First-principles data

r2SCAN meta-GGA predicts that HfNa<sub>8</sub>P<sub>4</sub> (Fd-3m, no. 227) has an electron density-of-states effective mass of 0.57 m_0, a CB effective density of states at 300 K of 1.1e+19 cm⁻³, an energy of the next conduction band above the lowest one of 0.29 eV, a hole effective mass m<sub>p</sub>* of 1.7 m_0, a density-of-states mass m<sub>d</sub>* for holes of 3.1 m_0 and a VB effective density of states at 300 K of 1.4e+20 cm⁻³.
r2SCAN+rVV10 predicts that C<sub>14</sub>H<sub>17</sub>N<sub>3</sub>O<sub>3</sub> (P-1, no. 2) has an electron density-of-states effective mass of 5.9 m_0, a CB effective density of states at 300 K of 3.6e+20 cm⁻³, an energy of the next conduction band above the lowest one of 0.14 eV, a hole effective mass m<sub>p</sub>* of 4.2 m_0, a density-of-states mass m<sub>d</sub>* for holes of 7.0 m_0 and a VB effective density of states at 300 K of 4.6e+20 cm⁻³.
r2SCAN+rVV10 gives C<sub>13</sub>H<sub>12</sub>BrN<sub>3</sub>O<sub>4</sub> (Cc, no. 9) an electron density-of-states effective mass of 18 m_0, a CB effective density of states at 300 K of 2e+21 cm⁻³, an energy of the next conduction band above the lowest one of 0.00 eV, a hole effective mass m<sub>p</sub>* of 13 m_0, a density-of-states mass m<sub>d</sub>* for holes of 11 m_0 and a VB effective density of states at 300 K of 9.8e+20 cm⁻³.
r2SCAN+rVV10 gives C<sub>12</sub>H<sub>17</sub>NO<sub>3</sub> (P-1, no. 2) an electron density-of-states effective mass of 5.1 m_0, a CB effective density of states at 300 K of 2.9e+20 cm⁻³, an energy of the next conduction band above the lowest one of 0.17 eV, a hole effective mass m<sub>p</sub>* of 17 m_0, a density-of-states mass m<sub>d</sub>* for holes of 12 m_0 and a VB effective density of states at 300 K of 9.9e+20 cm⁻³.